Calculated properties

1. ScInAl2N4 in Ama2: DFT-PBE hole mass (harmonic mean over directions) 1.693 m_e, energy relative to the I-4 order 23.26 meV/atom
2. TiHfPb₂O₆ in P4/mmm: revTPSS hole mass (harmonic mean over directions) 0.403 m_e
3. Li3Sb in Fm-3m, +2.4% biaxial strain in the (111) plane: DFT-PBEsol hole mass (harmonic mean over directions) 0.281 m_e, energy relative to the unstrained cell 5.583 meV/atom, mean in-plane stress, positive in tension 2.182 GPa
4. alpha-quartz GeO₂ in P3₂21: PBE+D3(BJ) (remark: doubtful) hole mass (harmonic mean over directions) 5.086 m_e
5. Mg2ZnO3 in P-3m1, +0.8% uniaxial strain along [1-100]: DFT-PBE hole mass (harmonic mean over directions) 1.165 m_e, energy relative to the unstrained cell 0.422 meV/atom, uniaxial stress, positive in tension 1.909 GPa
6. Sc₂Ca₂O₅ in Ima2: DFT-PBE (remark: doubtful) hole mass (harmonic mean over directions) 0.875 m_e
7. AlGaP₂ in P3m1, uniaxial strain ∥ [0001]: +1%: DFT-PBE hole mass (harmonic mean over directions) 0.306 m_e, energy relative to the unstrained cell 1.026 meV/atom, uniaxial stress, positive in tension 1.571 GPa
8. anti-Ruddlesden–Popper Ca₄As₂O, uniaxial strain ∥ [001]: +1%: DFT-PBE hole mass (harmonic mean over directions) 0.344 m_e
9. Sb₄GaVO₁₀ in Cm, (001) biaxial strain, ε = -2.4%: DFT (LDA) (remark: doubtful) hole mass (harmonic mean over directions) 2.711 m_e
10. AlScO₃ in R3̄: WC (remark: doubtful) hole mass (harmonic mean over directions) 2.086 m_e
11. high tridymite (SiO₂), at a pressure of 2 GPa: DFT-r2SCAN (remark: doubtful) hole mass (harmonic mean over directions) 1.460 m_e
12. ScYSi₂O₇ in C2, (001) biaxial strain, ε = +1.5%: DFT (LDA) (remark: doubtful) hole mass (harmonic mean over directions) 2.201 m_e